DFT results

A Na_Ga center in beta-gallium(III) oxide (Ga site with O coordination number 6 and average bond distance 2.00 Å, supercell moment 2 μB for charge +2, 1 μB for charge +1) was studied in DD-r2SCAN + one-dimensional multiphonon theory with HSE06 coupling (remark: the host also self-traps holes; from an extrapolated curve; the repulsion is overstated; such values missed their lab check badly, and real capture can be far faster), where its direct nonradiative multiphonon hole capture cross section at T = 300 K, initial charge state +1 equals 5.4e-20 cm².
Within HISS + one-dimensional multiphonon theory with HSE06 coupling, a Co_La center in A-lanthana (net spin moment: 5 μB for charge +3, 6 μB for charge +2) (remark: the same atoms are lower as another defect; may be a broken-symmetry spin state; the spin is unsure; the host also self-traps holes; such values missed their lab check badly, and real capture can be far faster) is found to have a direct nonradiative multiphonon hole capture cross section at T = 300 K, initial charge state +2 of 2.8e-18 cm².
Within HISS + one-dimensional multiphonon theory with HSE06 coupling, a Ga_Ti center in rutile (titanium dioxide) (net spin moment: 2 μB for charge +1, 1 μB for charge 0) (remark: depends on the cell's size; the host also self-traps holes; from an extrapolated curve; such values missed their lab check badly, and real capture can be far faster) is found to have a direct nonradiative multiphonon hole capture cross section at T = 300 K, initial charge state 0 of 2.4e-15 cm².
Within HSE06 + one-dimensional multiphonon theory, the (As_Si + Si_i) complex in diamond cubic silicon (net spin moment: 0 μB for charge +1, 1 μB for charge 0) (remark: it has rearranged away from the named sites; one vibration describes it poorly; such values missed their lab check badly, and real capture can be far faster) is found to have a direct nonradiative multiphonon hole capture cross section at T = 300 K, initial charge state 0 of 7.1e-16 cm², a direct nonradiative multiphonon hole capture cross section at T = 150 K, initial charge state 0 of 3.9e-16 cm², a direct nonradiative multiphonon hole capture cross section at T = 450 K, initial charge state 0 of 8.7e-16 cm², a C_p (300 K, direct multiphonon capture, defect charge q = 0 before capture) of 1.1e-08 cm³/s and an E_a(σ_p) near 300 K, q = 0 before capture of 0.02 eV.
The (N_C + V_C) complex in 4H-silicon carbide (C h site and C k site, spin polarization 0 μB at q=+3, 1 μB at q=+2, metastable atomic arrangement at q=+2) was studied in DD-r2SCAN + one-dimensional multiphonon theory with HSE06 coupling (remark: the pair isn't bound at some charges; the repulsion is overstated; such values missed their lab check badly, and real capture can be far faster), where its direct nonradiative multiphonon hole capture cross section at T = 300 K, initial charge state +2 equals 1.5e-21 cm².
A Pt_i center in α-aluminum oxide [R-3c, rhombohedral] (net spin moment: 1 μB for charge +1, 0 μB for charge 0) was studied in HSE06 + one-dimensional multiphonon theory (remark: one vibration describes it poorly; such values missed their lab check badly, and real capture can be far faster), where its direct nonradiative multiphonon hole capture cross section at T = 300 K, initial charge state 0 equals 1e-23 cm², its direct nonradiative multiphonon hole capture cross section at T = 150 K, initial charge state 0 equals 7.8e-24 cm², its direct nonradiative multiphonon hole capture cross section at T = 450 K, initial charge state 0 equals 2.3e-23 cm², its C_p (300 K, direct multiphonon capture, defect charge q = 0 before capture) equals 8e-17 cm³/s and its E_a(σ_p) near 300 K, q = 0 before capture equals 0.03 eV.
The (O_N + O_i) complex in beta-silicon nitride (N site with Si coordination number 3 and average bond distance 1.73 Å, supercell moment 1 μB for charge 0, 0 μB for charge -1) was studied in DD-r2SCAN + one-dimensional multiphonon theory with HSE06 coupling (remark: from an extrapolated curve; near or past the s-wave limit, so it only shows fast capture; such values missed their lab check badly, and real capture can be far faster), where its direct nonradiative multiphonon hole capture cross section at T = 300 K, initial charge state -1 equals 2.2e-13 cm².
Within r2SCAN + one-dimensional multiphonon theory with HSE06 coupling, the (Mo_In + V_In) complex in cubic indium(III) oxide (on In bonded to 6 O at 2.19 Å on average and In bonded to 6 O at 2.19 Å on average, magnetization 0 μB per cell at charge +2 and 1 μB per cell at charge +1, not the lowest-energy form at charge +1) (remark: one charge is never the lowest (negative U); the host also self-traps holes; the repulsion is overstated; such values missed their lab check badly, and real capture can be far faster) is found to have a direct nonradiative multiphonon hole capture cross section at T = 300 K, initial charge state +1 of 4e-23 cm².
An Al_Sn center in tetragonal rutile tin dioxide (net spin moment: 2 μB for charge +1, 1 μB for charge 0) was studied in HISS + one-dimensional multiphonon theory with HSE06 coupling (remark: such values missed their lab check badly, and real capture can be far faster), where its direct nonradiative multiphonon hole capture cross section at T = 300 K, initial charge state 0 equals 3.7e-15 cm².
Within r2SCAN + one-dimensional multiphonon theory with HSE06 coupling, a Re_Al center in wurtzite aluminum nitride [P63mc, hexagonal] (total magnetic moment 1 μB for q = -1 and 0 μB for q = -2, metastable configuration at q = -1) (remark: a lower electronic state was found; such values missed their lab check badly, and real capture can be far faster) is found to have an electron-capture cross section of the -1 charge state at 300 K, direct multiphonon process of 1.4e-16 cm².
A Sb_Zr center in monoclinic zirconium dioxide (net spin moment: 0 μB for charge +1, 1 μB for charge 0) was studied in r2SCAN + one-dimensional multiphonon theory with HSE06 coupling (remark: one charge is never the lowest (negative U); from an extrapolated curve; near or past the s-wave limit, so it only shows fast capture; such values missed their lab check badly, and real capture can be far faster), where its electron-capture cross section of the +1 charge state at 300 K, direct multiphonon process equals 2.8e-13 cm².
A Pd_Ga center in zinc-blende gallium phosphide [F-43m, cubic] (net spin moment: 2 μB for charge +1, 3 μB for charge 0) was studied in DD-r2SCAN + one-dimensional multiphonon theory with HSE06 coupling (remark: the spin is unsure; from an extrapolated curve; such values missed their lab check badly, and real capture can be far faster), where its direct nonradiative multiphonon hole capture cross section at T = 300 K, initial charge state 0 equals 1.4e-14 cm².
Within HSE06 + one-dimensional multiphonon theory, an As_In center in zinc-blende indium phosphide [F-43m, cubic] (net spin moment: 0 μB for charge +2, 1 μB for charge +1) (remark: other routes probably dominate; such values missed their lab check badly, and real capture can be far faster) is found to have a direct nonradiative multiphonon hole capture cross section at T = 300 K, initial charge state +1 of 6.8e-20 cm², a direct nonradiative multiphonon hole capture cross section at T = 150 K, initial charge state +1 of 5.3e-21 cm², a direct nonradiative multiphonon hole capture cross section at T = 450 K, initial charge state +1 of 2.7e-19 cm², a C_p (300 K, direct multiphonon capture, defect charge q = +1 before capture) of 9.6e-13 cm³/s and an E_a(σ_p) near 300 K, q = +1 before capture of 0.10 eV.
The (Ca_Hf + V_O) complex in baddeleyite-type hafnia (O site in a shell of 3 Hf, mean radius 2.08 Å, charge states -1 and -2 with net moments of 1 μB and 0 μB respectively, the -2 state being metastable) was studied in DD-r2SCAN + one-dimensional multiphonon theory with HSE06 coupling (remark: such values missed their lab check badly, and real capture can be far faster), where its electron-capture cross section of the -1 charge state at 300 K, direct multiphonon process equals 7.6e-18 cm².
Within HSE06 + one-dimensional multiphonon theory, the (C_O + Li_i) complex in α-quartz silica (net spin moment: 1 μB for charge 0, 0 μB for charge -1) (remark: such values missed their lab check badly, and real capture can be far faster) is found to have an electron-capture cross section of the 0 charge state at 300 K, direct multiphonon process of 4.6e-24 cm², an electron-capture cross section of the 0 charge state at 150 K, direct multiphonon process of 1.3e-24 cm², an electron-capture cross section of the 0 charge state at 450 K, direct multiphonon process of 2.8e-23 cm², a nonradiative electron capture coefficient at 300 K, direct multiphonon emission, for a center initially in charge state 0 of 7.7e-17 cm³/s and an activation energy of the electron capture cross-section near 300 K, charge state 0 of 0.09 eV.
Within r2SCAN + one-dimensional multiphonon theory with HSE06 coupling, Cd on Ga's site next to a vacancy of Ga in wurtzite GaN [P63mc] (net spin 2 μB at charge +2 and 1 μB at charge +1) (remark: the same atoms are lower as another defect; one charge would lose its carrier to a band; such values missed their lab check badly, and real capture can be far faster) is found to have a direct nonradiative multiphonon hole capture cross section at T = 300 K, initial charge state +1 of 7.2e-21 cm².